| compound | symmetry | method | result |
|---|---|---|---|
| MgZnSe2 | Pmc21, no. 26 | r2SCAN+rVV10 | G 21 GPa; Young's modulus (Y) 57 GPa |
| Ca3GeCl3 | Pm-3m | G₀W₀@r2SCAN | quasiparticle band narrowing at the Fermi energy (G₀W₀ on top of r²SCAN) 12 %; r2SCAN+G0W0 occupied QP bandwidth 0.87 eV; G_0W_0(r²SCAN) QP spectral weight Z at the Fermi energy 0.52 |
| Si3As2S3 | Imm2, no. 44 | r2SCAN+rVV10 | magnetic moment 0.00 μB per atom |
| Ge2TeS | R3m, no. 160 | r2SCAN+rVV10 | magnetic moment 0.00 μB per atom |